## adsorbate-free Cu (111) facet, intact adsorbed HO2, coverage = 1.14/nm2
r2SCAN on r2SCAN+rVV10 geometries results
remark: at best metastable, as a reacted form is lower
WF after adsorption: 4.65 eV